At the HSE06 level, W substituting for Ti in rutile TiO2 (space group P42/mnm, #136) (spin-polarized, total moment 0 μB at charge state +2 and 1 μB at charge state +1) (remark: depends on the cell's size) shows a mass-weighted displacement ΔQ between the charge states (+2/+1) of 3.28 amu^½ Å and a largest displacement of an atom between the charge states (+2/+1) of 0.16 Å.
According to HSE06, Zn substituting for Al near the a-Al2O3/a-InGaZn4O7 interface (distance to interface 2 = 0.9 Å, in a-Al2O3, O coordination number 5) (remark: one site in one model; the glass itself may hold the carrier; involves a charge at which the stack's own anions bond to each other; not converged with the cell's size; this method missed its lab check; includes rebonding) has a mass-weighted displacement ΔQ between the charge states (+1/0) of 8.6 amu^½ Å.
According to HSE06, W on Al's site in wurtzite AlN (space group P63mc) (net spin 4 μB at charge -1 and 5 μB at charge -2) has a mass-weighted displacement ΔQ between the charge states (-1/-2) of 4.82 amu^½ Å and a largest displacement of an atom between the charge states (-1/-2) of 0.32 Å.
According to DD-r2SCAN, an As-site vacancy in zinc blende AlAs (spin-polarized, total moment 1 μB at charge state 0 and 0 μB at charge state -1) (remark: one charge is never the lowest (negative U)) has a mass-weighted displacement ΔQ between the charge states (0/-1) of 3.88 amu^½ Å and a largest displacement of an atom between the charge states (0/-1) of 0.26 Å.
According to HSE06, the complex formed by a Zn substitutional and a Ge substitutional in diamond cubic Si (spin-polarized, total moment 2 μB at charge state 0 and 1 μB at charge state -1) (remark: the spin is unsure) has a mass-weighted displacement ΔQ between the charge states (0/-1) of 1.34 amu^½ Å and a largest displacement of an atom between the charge states (0/-1) of 0.08 Å.
According to DD-r2SCAN, a Mn substitutional in diamond (C) (spin-polarized, total moment 2 μB at charge state +1 and 1 μB at charge state 0) has a mass-weighted displacement ΔQ between the charge states (+1/0) of 0.20 amu^½ Å and a largest displacement of an atom between the charge states (+1/0) of 0.02 Å.
At the DD-r2SCAN level, Zr on Si's site next to a vacancy of Si in α-quartz SiO2 (space group P3221) (net spin 0 μB at charge -2 and 1 μB at charge -3, in a metastable form at charge -2) (remark: it has rearranged away from the named sites; the same atoms are lower as another defect; one charge is never the lowest (negative U); an unsure charge correction) shows a mass-weighted displacement ΔQ between the charge states (-2/-3) of 10.74 amu^½ Å and a largest displacement of an atom between the charge states (-2/-3) of 1.10 Å.
According to DD-r2SCAN, P on Si's site next to a vacancy of Si in zinc-blende SiGe (space group F-43m) (an ordered alloy, net spin 0 μB at charge +1 and 1 μB at charge 0) (remark: the same atoms are lower as another defect; the spin is unsure) has a mass-weighted displacement ΔQ between the charge states (+1/0) of 4.08 amu^½ Å and a largest displacement of an atom between the charge states (+1/0) of 0.23 Å.
At the DD-r2SCAN level, N on C's site next to interstitial N in 4H-SiC (space group P63mc) (on the quasi-cubic site of C, net spin 0 μB at charge +2 and 1 μB at charge +1) (remark: the pair isn't bound at some charges) shows a mass-weighted displacement ΔQ between the charge states (+2/+1) of 0.80 amu^½ Å and a largest displacement of an atom between the charge states (+2/+1) of 0.09 Å.
At the r2SCAN level, Tc substituting for Ti in tetragonal SrTiO3 (spin-polarized, total moment 1 μB at charge state +2 and 2 μB at charge state +1) (remark: depends on the cell's size; may include a distortion of the host itself) shows a mass-weighted displacement ΔQ between the charge states (+2/+1) of 1.35 amu^½ Å and a largest displacement of an atom between the charge states (+2/+1) of 0.07 Å.
According to r2SCAN, As on O's site in wurtzite ZnO (space group P63mc) (net spin 0 μB at charge +3 and 1 μB at charge +2) (remark: it has rearranged away from the named sites; the same atoms are lower as another defect; one charge is never the lowest (negative U)) has a mass-weighted displacement ΔQ between the charge states (+3/+2) of 13.57 amu^½ Å and a largest displacement of an atom between the charge states (+3/+2) of 1.01 Å.
At the r2SCAN level, La on Hf's site in HfZrO4 (space group Pc) (net spin 3 μB at charge +2 and 2 μB at charge +1) (remark: the same atoms are lower as another defect; the spin is unsure; one charge would lose its carrier to a band) shows a mass-weighted displacement ΔQ between the charge states (+2/+1) of 2.36 amu^½ Å and a largest displacement of an atom between the charge states (+2/+1) of 0.14 Å.
According to HSE06, the Ga vacancy near the interface between Al2O3 and Ga-terminated GaAs(001) (depth 6.1 Å into GaAs from interface 1 (top cation-terminated GaAs(001)/Al2O3 interface), bonded to 4 As) (remark: one site in one model; the defect moves or rebonds away from this site; not converged with the cell's size; this method missed its lab check; includes rebonding) has a mass-weighted displacement ΔQ between the charge states (+1/-2) of 22.3 amu^½ Å.
At the r2SCAN level, Ni substituting for Y in bixbyite Y2O3 (Y site, CN = 6 (O), d_avg = 2.28 Å, M = 0 μB (q = +1), 1 μB (q = 0)) shows a mass-weighted displacement ΔQ between the charge states (+1/0) of 2.47 amu^½ Å and a largest displacement of an atom between the charge states (+1/0) of 0.33 Å.
According to HSE06, Ni substituting for Hf in HfSiO4 (space group I41/amd, #141) (spin-polarized, total moment 2 μB at charge state 0 and 3 μB at charge state -1) has a mass-weighted displacement ΔQ between the charge states (0/-1) of 6.97 amu^½ Å and a largest displacement of an atom between the charge states (0/-1) of 0.98 Å.
According to r2SCAN, the complex formed by a native N interstitial and an interstitial H atom in wurtzite GaN (spin-polarized, total moment 1 μB at charge state +1 and 0 μB at charge state 0) has a mass-weighted displacement ΔQ between the charge states (+1/0) of 2.29 amu^½ Å and a largest displacement of an atom between the charge states (+1/0) of 0.30 Å.